Calculated properties

bare tungsten(110), inhibitor layer of butylphosphonic acid (bound by BuPO3H2 → PC4H10O3* + ½ H2), A = 1.48 nm² per cell
functional: optB88-vdW//r2SCAN+rVV10
remark: r2SCAN+rVV10 missed its lab check on layers' densities and losses; its electronic state is in doubt
saturation coverage (until sites run out or further molecules gain over 2.0 eV less than the first): 5.4 molecules per nm²

amorphous Al2O3 with 7.2×10¹⁴ OH/cm², inhibitor layer of chlorotrimethylsilane (bound by SiMe3Cl + H* → SiC3H9* + HCl), A = 1.11 nm² per cell
functional: optB88-vdW//r2SCAN+rVV10
remark: r2SCAN+rVV10 missed its lab check on layers' densities and losses; one patch of a glass that a learned potential made; the slab has a lower form
saturation coverage (until sites run out or further molecules gain over 0.5 eV less than the first): 2.7 molecules per nm²

amorphous SiO2 with 4.1×10¹⁴ OH/cm², inhibitor layer of trichloro(propyl)silane (bound by Si(nPr)Cl3 + H* → SiC3H7Cl2* + HCl), A = 1.45 nm² per cell
functional: optB88-vdW//r2SCAN+rVV10
remark: r2SCAN+rVV10 missed its lab check on layers' densities and losses; one patch of a glass that a learned potential made; the slab has a lower form; this layer may not form
saturation coverage (until sites run out or further molecules gain over 0.5 eV less than the first): 2.8 molecules per nm²

bare molybdenum(110), inhibitor layer of octylphosphonic acid (bound by OctPO3H2 → PC8H18O3* + ½ H2), A = 1.54 nm² per cell
functional: optB88-vdW//r2SCAN+rVV10
remark: r2SCAN+rVV10 missed its lab check on layers' densities and losses
saturation coverage (until sites run out or further molecules gain over 2.0 eV less than the first): 5.9 molecules per nm²

bare copper(111), inhibitor layer of imidazole (bound by imidazole → C3H3N2* + ½ H2), A = 1.48 nm² per cell
functional: rev-vdW-DF2//r2SCAN+rVV10
remark: r2SCAN+rVV10 missed its lab check on layers' densities and losses
saturation coverage (until sites run out or further molecules gain over 0.5 eV less than the first): 6.1 molecules per nm²

bare ruthenium(0001), inhibitor layer of CF3C2H4SH (bound by CF3C2H4SH → C3H4SF3* + ½ H2), A = 1.57 nm² per cell
functional: optB88-vdW//r2SCAN+rVV10
remark: r2SCAN+rVV10 missed its lab check on layers' densities and losses
saturation coverage (until sites run out or further molecules gain over 2.0 eV less than the first): 5.7 molecules per nm²

amorphous MoO3 with 4.1 OH per nm² (a model of molybdenum's native oxide), inhibitor layer of acetic acid (bound by AcOH + OH* → C2H3O2* + H2O), 1.46 nm² cell
functional: r2SCAN+rVV10
remark: this method missed its lab check on layers' densities and losses; one patch of a glass that a learned potential made; the full layer is unfavourable at 200 °C and 100 Pa
saturation coverage (until sites run out or further molecules gain over 0.6 eV less than the first): 4.1 molecules per nm²

NH2/H-terminated Si(100)-(2×1) (one of each per dimer, all NH2 on the same side of the dimer row), inhibitor layer of butanethiol (bound by BuSH + NH2* → C4H9S* + NH3), A = 1.18 nm² per cell
functional: optB88-vdW//r2SCAN+rVV10
remark: r2SCAN+rVV10 missed its lab check on layers' densities and losses; this layer may not form
saturation coverage (until sites run out or further molecules gain over 0.5 eV less than the first): 3.4 molecules per nm²

amorphous HfO2 with 6.7×10¹⁴ OH/cm², inhibitor layer of methanesulfonic acid (bound by MeSO3H + OH* → CH3SO3* + H2O), A = 1.19 nm² per cell
functional: HSE06-D3(BJ)//r2SCAN+rVV10
remark: r2SCAN+rVV10 missed its lab check on layers' densities and losses; one patch of a glass that a learned potential made
saturation coverage (until sites run out or further molecules gain over 1.2 eV less than the first): 4.2 molecules per nm²

clean TiN(100), inhibitor layer of 1-hexyne (bound by BuCCH → C6H9* + ½ H2), A = 1.78 nm² per cell
functional: RPBE//r2SCAN+rVV10
remark: r2SCAN+rVV10 missed its lab check on layers' densities and losses; its electronic state is in doubt; the full layer is unfavourable at 200 °C and 100 Pa
saturation coverage (until sites run out or further molecules gain over 0.5 eV less than the first): 5.0 molecules per nm²

bare platinum(111), inhibitor layer of acetylacetone (enol) (bound by Hacac → C5H7O2* + ½ H2), A = 1.67 nm² per cell
functional: rev-vdW-DF2//r2SCAN+rVV10
remark: r2SCAN+rVV10 missed its lab check on layers' densities and losses; the first product reacted further
saturation coverage (until sites run out or further molecules gain over 0.9 eV less than the first): 2.4 molecules per nm²

NH2/NH-terminated amorphous Si3N4 (4.3 NH2/nm², 4.3 NH/nm²), inhibitor layer of (3-aminopropyl)triethoxysilane (bound by APTES → SiC9H22NO3* + H*, opening a bond of the surface), A = 1.16 nm² per cell
functional: r2SCAN+rVV10
remark: this method missed its lab check on layers' densities and losses; one patch of a glass that a learned potential made; sensitive to the site; the slab has a lower form; this layer may not form
saturation coverage (until sites run out or further molecules gain over 0.5 eV less than the first): 1.7 molecules per nm²